Simulation summary

Compound, Space group, Functional, Sliding energy barrier [meV/Å²]
ScSI, Pmmn, r2SCAN+D4, 3.26